First-principles data

1. cubic ordered Ga₀.₈₇₅Al₀.₁₂₅As (F4̄3m, #216), interstitial Cr atom (Crᵢ), alloy with an ordered atomic arrangement: DD-RSH-CAM shortest Cr–Ga bond length, q = +2 2.67 Å, shortest Cr–As bond length, q = +1 2.55 Å